First-principles data

In experiments on TiAl2 (I41/amd), the density is 3.512 g/cm³ (X-ray density).
Q: What does r2SCAN meta-GGA give for HfGa2-type TiAl₂?
A: The theoretical density is 3.59 g/cm³, the energy above the lowest-energy combination of other phases is -20 meV atom⁻¹, the atomisation energy per atom is 4.43 eV per atom and the density of states at the Fermi level is 0.33 per eV per atom.

Task: estimate the r2SCAN+rVV10 result for monoclinic Ag₃BiTe₄ in #12.
Answer: theoretical density 7.96 g/cm³, energy above the lowest-energy combination of other phases 42 meV atom⁻¹, atomisation energy per atom 2.85 eV per atom and density of states at the Fermi level 0.38 per eV per atom

Task: estimate the r2SCAN meta-GGA result for Ca2As in I4/mmm.
Answer: theoretical density 3.14 g/cm³, energy above the lowest-energy combination of other phases 46 meV atom⁻¹, atomisation energy per atom 3.47 eV per atom and density of states at the Fermi level 0.17 per eV per atom

Q: What does DFT (PBEsol) give for cubic ScZr₃N₄ in #221?
A: The theoretical density is 6.69 g/cm³, the energy above the lowest-energy combination of other phases is 0 meV atom⁻¹ and the density of states at the Fermi level is 0.28 per eV per atom.

Task: estimate the r2SCAN+rVV10 result for orthorhombic LaO(O₂) in #63.
Answer: theoretical density 5.86 g/cm³, energy above the lowest-energy combination of other phases 43 meV atom⁻¹ and atomisation energy per atom 5.57 eV per atom

Task: estimate the r2SCAN+U result for orthorhombic YVO₃.
Answer: theoretical density 5.53 g/cm³ and energy above the lowest-energy combination of other phases -48 meV atom⁻¹

Q: What does r2SCAN meta-GGA give for monoclinic Fe₇Ni₃ in #12 (without spin polarization)?
A: The theoretical density is 9.36 g/cm³, the atomisation energy per atom is 4.05 eV per atom and the density of states at the Fermi level is 1.627 per eV per atom.

Q: What does r2SCAN meta-GGA give for trigonal BaCa₂O₃ in #164?
A: The theoretical density is 4.58 g/cm³, the energy above the lowest-energy combination of other phases is 88 meV atom⁻¹ and the atomisation energy per atom is 5.43 eV per atom.